{"compound": "Y2PtGa8", "space_group": "P4/mmm", "system": "neutral Ga vacancy (site 2 of 3), 33-atom cell", "method": "DFT (LDA)", "mean density of states in a window of roughly ±0.4 eV centred on E_F [states/eV per atom]": 0.347}
{"compound": "1T-NbS2", "space_group": "P-3m1", "method": "rev-vdW-DF2", "mean density of states in a window of roughly ±0.4 eV centred on E_F [states/eV per atom]": 0.518}
{"compound": "LaCuGa", "space_group": "P31m", "method": "DFT-PBEsol", "mean density of states in a window of roughly ±0.4 eV centred on E_F [states/eV per atom]": 0.566}
{"compound": "Pt2Cu", "space_group": "Pnma", "method": "DFT (r2SCAN)", "mean density of states in a window of roughly ±0.4 eV centred on E_F [states/eV per atom]": 0.819}
{"compound": "tetragonal La1 Mg1 Rh1 Si2", "space_group": "I-4m2", "system": "Sn substituting for Si, 1 in 10", "method": "hybrid DFT (HSE06)", "mean density of states in a window of roughly ±0.4 eV centred on E_F [states/eV per atom]": 0.344}
{"compound": "MgTi5N6", "space_group": "C2/m", "system": "Mo substituting for Ti (site 3 of 3), 1 in 15", "method": "DFT-PBEsol", "mean density of states in a window of roughly ±0.4 eV centred on E_F [states/eV per atom]": 0.307}
{"compound": "tetragonal Ni2 Rh5 Ru1", "space_group": "I4/mmm", "system": "Os substituting for Ru, 1 in 4", "method": "DFT (r2SCAN)", "mean density of states in a window of roughly ±0.4 eV centred on E_F [states/eV per atom]": 1.037, "spin polarization near the Fermi level [%]": -14.03, "total magnetization of the cell [μ_B]": 22.62, "largest local magnetic moment (spin contribution) [μ_B]": 1.299}
{"compound": "tetragonal Ge2 Ta1 Ti2", "space_group": "P4/mbm", "method": "BEEF-vdW", "mean density of states in a window of roughly ±0.4 eV centred on E_F [states/eV per atom]": 0.514}
{"compound": "hexagonal Sc1 Zn2", "space_group": "P63/mmc", "method": "DFT-PBEsol", "mean density of states in a window of roughly ±0.4 eV centred on E_F [states/eV per atom]": 0.851}
{"compound": "orthorhombic Rh5 Si1 Ti2", "space_group": "Pbam", "method": "LAK", "mean density of states in a window of roughly ±0.4 eV centred on E_F [states/eV per atom]": 0.374}
{"compound": "cubic Au1 Bi1 Pd2", "space_group": "Fm-3m", "system": "Pb substituting for Bi, 1 in 8", "method": "HSE03", "mean density of states in a window of roughly ±0.4 eV centred on E_F [states/eV per atom]": 0.266}
{"compound": "Zr3Fe", "space_group": "Cmcm", "system": "Ru substituting for Fe, 1 in 6", "method": "AM05", "mean density of states in a window of roughly ±0.4 eV centred on E_F [states/eV per atom]": 1.270}
{"compound": "monoclinic B4 Mo3 V3", "space_group": "C2", "system": "Cr substituting for vanadium (6-fold site), 1 in 9", "method": "HSE03", "mean density of states in a window of roughly ±0.4 eV centred on E_F [states/eV per atom]": 0.366}
{"compound": "tetragonal Pd5 S1 Sc1", "space_group": "P4/mmm", "method": "optB88-vdW", "mean density of states in a window of roughly ±0.4 eV centred on E_F [states/eV per atom]": 0.431}
{"compound": "tetragonal Pt1 Rh2 S4", "space_group": "I41/amd", "system": "Bi substituting for S, 1 in 16", "method": "BEEF-vdW", "mean density of states in a window of roughly ±0.4 eV centred on E_F [states/eV per atom]": 0.517}
{"compound": "cubic V3 W1", "space_group": "Fm-3m", "system": "neutral vanadium-on-W antisite, 32-atom cell", "method": "hybrid DFT (HSE06)", "remark": "doubtful: the average over energy may be far from the value at the Fermi level itself, and can even change the other way", "mean density of states in a window of roughly ±0.4 eV centred on E_F [states/eV per atom]": 1.119}